Relaxed structures from a DFT study of interstitial O at the Sb core of the 90° Shockley partial in GaSb (F-43m)

They can include metastable forms and reference structures, such as a clean host or a free molecule. Learned potentials proposed many of the starting structures, and made any amorphous part.

The defect in the dipole's cell (Ga288OSb288, charge -3, net moment 1 μB), relaxed in r2SCAN:
577
Lattice="21.2393 -21.3152 0.0118 23.7565 21.3152 -0.032 0 0 17.3492" pbc="T T T"
Sb 22.13 -18.215 0.019
Ga 24.599 -17.313 0.014
Sb 16.965 -14.672 0.007
Sb 24.491 -14.656 0.008
Ga 19.47 -13.769 0.009
Ga 26.954 -13.717 0.001
Sb 11.873 -11.136 0.012
Sb 19.439 -11.105 0.008
Ga 21.948 -10.217 0.004
Sb 21.979 -7.558 0.007
Ga 16.978 -6.663 -0.001
Ga 24.485 -6.663 0.002
Ga 31.92 -6.699 -0.001
Ga 9.307 -6.63 0.013
Sb 31.984 -4.066 0.002
Sb 39.213 -4.089 0.012
Sb 9.218 -3.964 0.017
Sb 24.596 -4.006 0.007
Ga 34.465 -3.197 0.034
Ga 4.159 -3.107 0.017
Ga 19.652 -3.121 0.002
Ga 27.104 -3.105 0.002
Sb 34.89 -0.604 0.039
Sb 19.999 -0.473 0.002
Sb 27.367 -0.451 0.012
Ga 38.783 0.329 0.035
Ga 1.267 0.443 0.044
Ga 22.514 0.444 -0.007
Sb 38.408 2.996 0.033
Sb 22.834 3.093 -0.001
Sb 30.324 3.078 0.018
Sb 15.511 3.232 -0.003
Ga 25.357 3.999 0.005
Ga 40.865 3.98 0.011
Ga 17.99 4.051 -0.001
Sb 33.06 6.609 0.013
Sb 18.064 6.683 -0.004
Sb 25.492 6.658 -0.003
Ga 28.016 7.544 0.003
Ga 35.618 7.471 -0.012
Ga 20.549 7.562 -0.008
Sb 20.575 10.207 -0.009
Sb 28.059 10.208 -0.006
Ga 15.616 11.05 0.005
Ga 23.063 11.104 -0.013
Ga 30.578 11.094 0.003
Sb 15.591 13.676 0.029
Sb 23.029 13.756 -0.016
Sb 30.556 13.764 -0.01
Ga 18.054 14.595 -0.007
Ga 25.52 14.651 -0.017
Sb 25.424 17.306 -0.021
Ga 20.41 18.176 -0.017
Sb 3.803 -0.45 0.105
Ga 8.608 0.428 0.076
Ga 32.912 3.93 0.114
Ga 14.941 0.673 0.344
Ga 12.655 0.664 1.342
Sb 13.229 -3.873 2.001
Sb 11.873 3.156 2.021
Sb 30.634 -11.085 2.138
Ga 33.134 -10.259 2.15
Ga 13.174 -6.565 2.091
Ga 15.856 -3.056 2.143
Sb 31.099 -0.485 2.116
Sb 37.469 -0.538 2.146
Ga 42.537 0.44 2.133
Ga 36.946 3.811 2.146
Ga 7.035 4.059 2.121
Ga 14.281 4.151 2.128
Ga 9.42 7.604 2.093
Sb 21.671 17.283 2.147
Ga 24.135 18.188 2.145
Sb 18.412 -18.217 2.194
Ga 20.887 -17.307 2.192
Sb 20.751 -14.653 2.175
Sb 28.195 -14.617 2.151
Ga 15.652 -13.821 2.176
Ga 23.241 -13.761 2.172
Sb 15.649 -11.128 2.168
Sb 23.202 -11.105 2.169
Ga 10.623 -10.185 2.185
Ga 18.17 -10.223 2.179
Ga 25.691 -10.201 2.169
Sb 25.719 -7.551 2.167
Sb 33.127 -7.637 2.151
Sb 10.636 -7.482 2.175
Sb 18.208 -7.549 2.186
Ga 20.736 -6.67 2.179
Ga 28.215 -6.665 2.155
Ga 35.596 -6.744 2.207
Sb 35.594 -4.12 2.233
Sb 5.466 -3.97 2.194
Sb 20.857 -4.007 2.189
Sb 28.314 -4.014 2.158
Ga 23.383 -3.105 2.179
Ga 30.811 -3.132 2.16
Ga 38.026 -3.11 2.17
Ga 7.972 -3.024 2.23
Sb 23.66 -0.451 2.198
Sb 16.404 -0.439 2.243
Ga 33.693 0.296 2.238
Ga 18.896 0.435 2.204
Ga 26.185 0.458 2.186
Sb 34.296 2.947 2.189
Sb 4.603 3.1 2.172
Sb 19.138 3.091 2.17
Sb 26.575 3.103 2.185
Ga 21.632 3.993 2.173
Ga 29.134 3.977 2.208
Sb 36.888 6.53 2.152
Sb 21.758 6.649 2.163
Sb 29.275 6.648 2.174
Sb 14.349 6.761 2.16
Ga 31.827 7.508 2.199
Ga 16.846 7.561 2.165
Ga 24.258 7.555 2.166
Sb 16.858 10.19 2.17
Sb 24.304 10.214 2.16
Sb 31.859 10.201 2.173
Ga 19.334 11.085 2.161
Ga 26.809 11.114 2.162
Sb 19.299 13.726 2.16
Sb 26.791 13.776 2.157
Ga 21.77 14.635 2.153
Ga 29.299 14.68 2.162
Sb 23.805 20.845 2.154
Ga 5.104 0.457 2.256
Sb 7.693 -0.359 2.418
Sb 12.664 -0.386 3.869
Ga 12.081 -2.983 4.223
Ga 38.86 0.404 4.175
Ga 10.674 4.116 4.221
Sb 10.658 6.744 4.246
Sb 16.978 -14.666 4.341
Sb 24.485 -14.657 4.342
Ga 19.482 -13.771 4.344
Ga 26.961 -13.761 4.334
Sb 11.881 -11.129 4.347
Sb 19.45 -11.108 4.341
Sb 26.914 -11.115 4.333
Ga 14.391 -10.179 4.326
Ga 21.956 -10.219 4.339
Ga 29.395 -10.235 4.314
Sb 21.994 -7.561 4.339
Sb 29.394 -7.604 4.324
Sb 14.409 -7.482 4.301
Ga 31.892 -6.807 4.317
Ga 24.497 -6.656 4.336
Sb 31.906 -4.195 4.312
Sb 39.228 -4.059 4.326
Sb 24.619 -4.002 4.336
Ga 4.125 -3.115 4.349
Ga 27.129 -3.103 4.328
Sb 27.416 -0.454 4.331
Sb 41.387 -0.467 4.313
Ga 29.944 0.397 4.303
Ga 1.259 0.45 4.337
Sb 30.435 3.04 4.346
Sb 38.339 3.046 4.317
Sb 15.424 3.098 4.273
Sb 22.839 3.097 4.347
Sb 8.21 3.23 4.324
Ga 17.91 3.975 4.329
Ga 40.835 3.986 4.307
Sb 18.033 6.627 4.328
Sb 25.504 6.671 4.334
Ga 20.52 7.528 4.329
Ga 35.63 7.479 4.322
Ga 13.13 7.613 4.328
Ga 28.029 7.567 4.333
Sb 13.124 10.235 4.328
Sb 20.562 10.179 4.324
Sb 28.084 10.239 4.328
Ga 15.623 11.062 4.335
Ga 23.046 11.091 4.326
Ga 30.609 11.146 4.33
Sb 15.604 13.687 4.343
Sb 23.018 13.745 4.322
Sb 30.622 13.834 4.324
Ga 18.063 14.616 4.327
Ga 25.505 14.643 4.322
Sb 25.4 17.297 4.318
Ga 20.431 18.19 4.317
Sb 22.14 -18.21 4.36
Ga 24.61 -17.308 4.356
Ga 16.954 -6.621 4.354
Ga 9.392 -6.51 4.353
Sb 17.04 -3.948 4.366
Sb 9.419 -3.798 4.357
Ga 34.347 -3.28 4.413
Ga 19.613 -3.098 4.356
Sb 3.772 -0.456 4.354
Sb 19.952 -0.449 4.441
Ga 15.146 0.425 4.39
Ga 22.49 0.447 4.397
Ga 33.083 3.836 4.383
Ga 25.361 4.007 4.35
Sb 33.095 6.552 4.367
Ga 8.8 0.664 4.692
Sb 33.925 -0.681 4.775
Ga 11.078 0.655 5.696
Sb 31.309 -0.615 6.32
Sb 37.791 -0.482 6.403
Sb 11.818 3.146 6.37
Ga 9.431 7.588 6.436
Sb 18.366 -18.214 6.523
Ga 20.858 -17.316 6.524
Sb 20.746 -14.656 6.519
Sb 28.192 -14.607 6.519
Ga 15.701 -13.767 6.507
Ga 23.239 -13.768 6.515
Sb 15.674 -11.091 6.492
Sb 23.198 -11.11 6.511
Sb 30.639 -11.091 6.48
Ga 10.625 -10.186 6.515
Ga 18.194 -10.21 6.508
Ga 25.687 -10.209 6.5
Ga 33.125 -10.227 6.508
Sb 25.714 -7.559 6.505
Sb 33.121 -7.604 6.51
Sb 10.635 -7.486 6.519
Sb 18.232 -7.546 6.503
Ga 35.616 -6.781 6.528
Ga 20.756 -6.666 6.507
Ga 28.21 -6.68 6.496
Ga 13.169 -6.567 6.491
Sb 5.438 -4 6.507
Sb 20.883 -4.008 6.505
Sb 28.296 -4.036 6.501
Sb 13.215 -3.874 6.48
Ga 30.789 -3.196 6.465
Ga 7.932 -3.053 6.506
Ga 23.413 -3.105 6.508
Ga 37.989 -3.149 6.479
Sb 23.752 -0.458 6.525
Ga 26.273 0.46 6.515
Ga 42.574 0.454 6.485
Sb 4.608 3.113 6.512
Sb 19.1 3.082 6.506
Sb 26.616 3.11 6.504
Ga 37.048 3.949 6.504
Ga 14.3 4.013 6.46
Ga 21.605 3.984 6.501
Ga 29.183 3.985 6.488
Ga 7.049 4.072 6.521
Sb 21.747 6.643 6.498
Sb 36.95 6.626 6.493
Sb 14.327 6.663 6.479
Sb 29.28 6.656 6.496
Ga 16.816 7.527 6.491
Ga 24.248 7.55 6.495
Ga 31.826 7.521 6.503
Sb 16.847 10.165 6.496
Sb 24.297 10.208 6.493
Sb 31.86 10.21 6.496
Ga 19.328 11.065 6.49
Ga 26.801 11.102 6.491
Sb 19.305 13.708 6.482
Sb 26.778 13.761 6.488
Ga 21.773 14.638 6.491
Ga 29.282 14.659 6.483
Sb 21.679 17.291 6.488
Ga 24.146 18.201 6.493
Sb 23.866 20.866 6.506
Sb 35.587 -4.159 6.553
Ga 15.804 -3.015 6.557
Sb 7.347 -0.436 6.611
Ga 18.646 0.442 6.594
Ga 4.868 0.45 6.562
Sb 34.523 3.017 6.566
Sb 16.048 -0.353 6.744
Ga 35.31 0.432 6.724
Sb 11.076 -0.415 8.201
Ga 29.417 -10.194 8.649
Sb 14.445 -7.53 8.638
Sb 39.223 -4.094 8.631
Ga 11.714 -3.01 8.551
Sb 27.546 -0.452 8.636
Ga 30.154 0.422 8.58
Ga 38.89 0.39 8.62
Sb 30.469 3.079 8.637
Ga 10.686 4.095 8.558
Sb 10.648 6.722 8.605
Ga 13.129 7.575 8.644
Ga 18.065 14.585 8.643
Sb 22.141 -18.211 8.689
Ga 24.608 -17.308 8.687
Sb 16.972 -14.659 8.686
Sb 24.494 -14.651 8.684
Ga 19.479 -13.765 8.689
Ga 26.958 -13.712 8.676
Sb 11.883 -11.117 8.689
Sb 19.445 -11.099 8.684
Sb 26.927 -11.071 8.672
Ga 14.405 -10.211 8.666
Ga 21.955 -10.212 8.681
Sb 21.991 -7.551 8.683
Sb 29.439 -7.552 8.664
Ga 16.982 -6.657 8.674
Ga 24.501 -6.654 8.678
Ga 31.933 -6.685 8.68
Ga 9.308 -6.629 8.688
Sb 9.218 -3.962 8.693
Sb 17.103 -3.994 8.669
Sb 24.626 -3.996 8.681
Sb 31.981 -4.042 8.672
Ga 4.161 -3.105 8.695
Ga 19.654 -3.117 8.676
Ga 27.142 -3.09 8.672
Sb 20 -0.469 8.676
Sb 41.401 -0.472 8.658
Ga 1.279 0.448 8.742
Ga 22.517 0.446 8.664
Sb 38.339 3.033 8.68
Sb 8.272 3.109 8.66
Sb 22.83 3.096 8.664
Sb 15.506 3.232 8.672
Ga 33.09 3.887 8.691
Ga 25.351 4.004 8.651
Ga 40.836 3.989 8.673
Ga 17.982 4.055 8.672
Sb 33.097 6.589 8.661
Sb 18.06 6.686 8.666
Sb 25.491 6.662 8.662
Ga 28.015 7.548 8.659
Ga 35.633 7.496 8.661
Ga 20.545 7.564 8.665
Sb 13.124 10.203 8.652
Sb 20.575 10.207 8.663
Sb 28.059 10.212 8.66
Ga 15.621 11.037 8.665
Ga 23.061 11.107 8.662
Ga 30.577 11.102 8.659
Sb 15.604 13.662 8.679
Sb 23.031 13.758 8.66
Sb 30.556 13.77 8.656
Ga 25.521 14.654 8.661
Sb 25.427 17.309 8.659
Ga 20.419 18.18 8.652
Ga 34.493 -3.27 8.776
Sb 3.811 -0.448 8.791
Ga 8.606 0.429 8.753
Ga 14.934 0.674 9.02
Sb 34.992 -0.681 9.135
Ga 12.651 0.663 10.019
Sb 13.228 -3.872 10.676
Sb 37.573 -0.655 10.658
Sb 11.871 3.155 10.699
Sb 18.42 -18.216 10.845
Sb 28.194 -14.616 10.827
Sb 15.65 -11.126 10.846
Sb 23.207 -11.101 10.846
Sb 30.63 -11.085 10.816
Ga 33.124 -10.255 10.833
Ga 25.697 -10.194 10.846
Sb 33.116 -7.63 10.843
Sb 25.732 -7.543 10.845
Ga 28.23 -6.651 10.836
Ga 13.175 -6.563 10.768
Sb 28.338 -3.998 10.84
Ga 38.011 -3.263 10.812
Ga 15.855 -3.055 10.817
Ga 23.394 -3.101 10.844
Sb 23.706 -0.451 10.84
Sb 31.174 -0.478 10.848
Ga 26.257 0.449 10.791
Sb 4.604 3.1 10.848
Sb 19.136 3.095 10.841
Sb 26.584 3.102 10.809
Ga 21.632 3.996 10.839
Ga 29.138 3.973 10.786
Ga 7.035 4.059 10.798
Ga 14.28 4.15 10.805
Sb 36.889 6.539 10.828
Sb 29.278 6.647 10.817
Sb 21.756 6.653 10.835
Sb 14.349 6.759 10.835
Ga 31.823 7.528 10.822
Ga 9.418 7.603 10.769
Ga 16.846 7.558 10.837
Ga 24.257 7.556 10.833
Sb 16.859 10.185 10.838
Sb 24.304 10.215 10.833
Sb 31.857 10.215 10.822
Ga 19.334 11.084 10.831
Ga 26.809 11.112 10.831
Sb 19.299 13.724 10.825
Sb 26.791 13.774 10.832
Ga 21.77 14.633 10.827
Ga 29.299 14.678 10.835
Sb 21.668 17.282 10.821
Ga 24.133 18.189 10.823
Sb 23.796 20.846 10.846
Ga 20.894 -17.304 10.854
Sb 20.753 -14.65 10.856
Ga 15.655 -13.819 10.857
Ga 23.244 -13.757 10.85
Ga 10.624 -10.181 10.86
Ga 18.172 -10.222 10.855
Sb 10.637 -7.479 10.851
Sb 18.211 -7.547 10.861
Ga 35.615 -6.848 10.88
Ga 20.74 -6.667 10.852
Sb 35.595 -4.245 10.941
Sb 5.467 -3.972 10.871
Sb 20.865 -4.004 10.859
Ga 30.846 -3.125 10.86
Ga 7.972 -3.025 10.907
Sb 16.402 -0.438 10.915
Ga 18.892 0.439 10.873
Ga 42.524 0.442 10.853
Ga 5.109 0.457 10.941
Sb 34.274 3.007 10.918
Ga 36.939 3.821 10.856
Sb 7.696 -0.359 11.096
Ga 33.678 0.394 11.142
Sb 12.666 -0.386 12.546
Ga 12.081 -2.983 12.899
Sb 15.429 3.098 12.948
Ga 10.671 4.113 12.897
Sb 10.656 6.74 12.921
Sb 22.139 -18.21 13.029
Ga 24.61 -17.303 13.028
Sb 16.965 -14.687 13.02
Sb 24.49 -14.651 13.018
Ga 19.47 -13.779 13.024
Ga 26.967 -13.748 13.01
Sb 11.876 -11.135 13.025
Sb 19.445 -11.115 13.017
Sb 26.928 -11.098 13.009
Ga 14.387 -10.186 13.005
Ga 21.953 -10.223 13.014
Ga 29.41 -10.202 12.991
Sb 21.991 -7.563 13.013
Sb 29.428 -7.562 13.005
Sb 14.408 -7.487 12.977
Ga 24.495 -6.656 13.009
Ga 31.924 -6.71 13.011
Ga 16.952 -6.624 13.027
Ga 9.392 -6.512 13.029
Sb 31.987 -4.075 13.028
Sb 39.23 -4.085 13.007
Sb 24.618 -4.002 13.007
Sb 17.041 -3.949 13.038
Sb 9.42 -3.8 13.034
Ga 4.122 -3.12 13.026
Ga 19.614 -3.098 13.023
Ga 27.128 -3.101 13.003
Sb 3.767 -0.46 13.033
Sb 41.265 -0.487 12.975
Sb 27.402 -0.449 12.987
Ga 38.658 0.335 13.002
Ga 1.252 0.448 13.024
Ga 22.506 0.445 13.037
Ga 29.915 0.446 12.971
Sb 38.396 3.008 12.956
Sb 22.847 3.096 13.005
Sb 30.321 3.092 12.984
Sb 8.208 3.227 13
Ga 17.916 3.979 13.005
Ga 25.372 4 12.994
Ga 32.889 3.976 12.978
Ga 40.87 3.964 12.963
Sb 18.033 6.632 13.005
Sb 33.055 6.641 13.016
Sb 25.506 6.665 12.996
Ga 20.521 7.532 13.004
Ga 35.624 7.472 13.003
Ga 13.128 7.608 13.003
Ga 28.032 7.557 12.99
Sb 13.123 10.228 13.003
Sb 20.558 10.184 13.001
Sb 28.085 10.231 12.994
Ga 15.629 11.029 13.015
Ga 23.047 11.088 13.001
Ga 30.609 11.139 12.996
Sb 15.614 13.644 13.034
Sb 23.014 13.743 12.999
Sb 30.622 13.828 12.995
Ga 18.063 14.596 12.998
Ga 25.503 14.638 12.997
Sb 25.396 17.293 12.995
Ga 20.424 18.187 12.989
Ga 34.461 -3.195 13.097
Sb 19.963 -0.449 13.099
Ga 15.149 0.424 13.065
Sb 34.923 -0.609 13.244
Ga 8.804 0.663 13.368
Ga 11.081 0.655 14.372
Sb 11.82 3.145 15.045
O 35.671 2.783 15.139
Ga 14.303 4.01 15.134
Ga 9.427 7.583 15.109
Sb 18.372 -18.226 15.195
Ga 20.859 -17.324 15.196
Sb 20.742 -14.664 15.193
Sb 28.19 -14.61 15.193
Ga 15.646 -13.823 15.184
Ga 23.235 -13.772 15.189
Sb 15.652 -11.133 15.166
Sb 23.194 -11.114 15.185
Sb 30.633 -11.097 15.153
Ga 10.62 -10.19 15.193
Ga 18.173 -10.233 15.182
Ga 25.683 -10.212 15.174
Ga 33.117 -10.236 15.178
Sb 18.219 -7.564 15.176
Sb 25.706 -7.563 15.179
Sb 33.116 -7.615 15.184
Sb 10.634 -7.489 15.194
Ga 35.611 -6.816 15.208
Ga 20.744 -6.677 15.179
Ga 28.199 -6.682 15.173
Ga 13.168 -6.569 15.166
Sb 35.608 -4.214 15.233
Sb 5.438 -4.008 15.182
Sb 20.87 -4.017 15.175
Sb 28.277 -4.04 15.181
Sb 13.216 -3.875 15.155
Ga 30.769 -3.196 15.186
Ga 38.019 -3.194 15.182
Ga 7.931 -3.056 15.18
Ga 23.399 -3.113 15.176
Ga 15.807 -3.015 15.231
Sb 30.967 -0.566 15.164
Sb 37.526 -0.605 15.209
Sb 23.723 -0.463 15.185
Ga 4.871 0.448 15.234
Ga 42.5 0.428 15.151
Ga 26.23 0.461 15.169
Sb 33.73 2.802 15.207
Sb 4.601 3.111 15.187
Sb 19.113 3.082 15.179
Sb 26.578 3.109 15.178
Ga 37.164 3.821 15.178
Ga 21.623 3.98 15.172
Ga 29.122 4.002 15.179
Ga 7.043 4.07 15.195
Sb 36.89 6.527 15.169
Sb 21.752 6.641 15.171
Sb 14.33 6.659 15.152
Sb 29.262 6.667 15.174
Ga 16.819 7.525 15.174
Ga 24.257 7.54 15.168
Ga 31.803 7.539 15.191
Sb 16.847 10.163 15.187
Sb 24.3 10.2 15.167
Sb 31.85 10.221 15.176
Ga 19.325 11.071 15.171
Ga 26.806 11.091 15.165
Sb 19.293 13.716 15.171
Sb 26.779 13.752 15.162
Ga 21.764 14.636 15.167
Ga 29.283 14.649 15.159
Sb 21.667 17.288 15.164
Ga 24.134 18.199 15.165
Sb 23.818 20.861 15.17
Sb 7.349 -0.438 15.285
Ga 33.47 0.147 15.286
Ga 18.659 0.441 15.261
Sb 16.058 -0.354 15.415
Sb 11.078 -0.416 16.876
Ga 11.715 -3.011 17.225
Ga 10.685 4.094 17.231
Sb 26.921 -11.077 17.346
Ga 14.395 -10.225 17.337
Ga 29.411 -10.201 17.322
Sb 29.428 -7.562 17.336
Sb 14.441 -7.541 17.31
Sb 17.1 -4 17.343
Sb 41.33 -0.489 17.326
Ga 29.88 0.435 17.333
Sb 8.271 3.108 17.332
Sb 10.648 6.721 17.277
Ga 13.131 7.571 17.314
Sb 13.126 10.197 17.319
